First-principles data

| compound | space group | system | method | result |
|---|---|---|---|---|
| LaYHf2O7 | Imma | -0.5% biaxial strain in the (100) plane | DFT (PBEsol) | maximum distance from O to its first-shell neighbors 2.353 Å; (100) out-of-plane strain 0.381 % |
| Li2VCrO4 | C2/m | +1.5% uniaxial strain along [001] | DFT (PBE) | maximum distance from O to its first-shell neighbors 2.171 Å; mean transverse normal strain -0.286 % |
| ordered W$_{0.5}$Mo$_{0.5}$O$_{3}$ | P2$_{1}$, monoclinic | biaxial ε$_{∥}$ = +2%, (001) plane | DFT (PBEsol) | maximum distance from O to its first-shell neighbors 2.105 Å; (001) out-of-plane strain -0.328 % |
| AgCuO$_{4}$ | Imma, orthorhombic | +2% [010] uniaxial strain | DFT (PBE) | maximum distance from O to its first-shell neighbors 2.080 Å; mean transverse normal strain -0.419 % |
| ordered Sn$_{0.5}$Ge$_{0.5}$O$_{2}$ | Pnc2, orthorhombic | biaxial ε$_{∥}$ = +1.5%, (001) plane | DFT (r2SCAN) | maximum distance from O to its first-shell neighbors 2.094 Å; (001) out-of-plane strain -1.310 % |
| ferroelectric orthorhombic HfO$_{2}$ | - | biaxial ε$_{∥}$ = +2%, (001) plane | DFT (PBEsol) | maximum distance from O to its first-shell neighbors 2.281 Å; (001) out-of-plane strain -1.196 % |
| perovskite LaTiO$_{3}$ | Pnma, orthorhombic | biaxial ε$_{∥}$ = -0.75%, (001) plane | DFT (PBEsol) | maximum distance from O to its first-shell neighbors 2.002 Å; (001) out-of-plane strain 0.815 % |
| Ta2O5 | Cmmm | -1% uniaxial strain along [010] | DFT (PBE) | maximum distance from O to its first-shell neighbors 2.204 Å; mean transverse normal strain 0.282 % |
| TiHfO4 | Cmmm | -1.6% biaxial strain in the (001) plane | DFT (PBEsol) | maximum distance from O to its first-shell neighbors 2.058 Å; (001) out-of-plane strain 1.131 % |
| Hg$_{4}$GaVO$_{8}$ | F222, orthorhombic | - | PBE+D3(BJ) | maximum distance from O to its first-shell neighbors 2.076 Å |
| Hf$_{2}$ZrTiO$_{8}$ | Cm, monoclinic | P = 2 GPa | DFT (r2SCAN) | maximum distance from O to its first-shell neighbors 2.186 Å; volume change -1.023 % |
| SnO2 | C2 | +2% biaxial strain in the (001) plane | DFT (PBEsol) | maximum distance from O to its first-shell neighbors 1.968 Å; (001) out-of-plane strain -2.172 % |